NH2(ads) on clean Mo(110), intact molecule, surface coverage 0.89 nm^-2 by RPBE -> shortest bond length between an N atom of the adsorbate and an Mo atom of the surface 2.19 Å
NMe3 adsorbed on bare β-Mo2N(001), coverage 0.69 per nm², intact by vdW-DF2 (remark: the surface is metastable, as it has a lower form) -> shortest bond length between an N atom of the adsorbate and an Mo atom of the surface 2.50 Å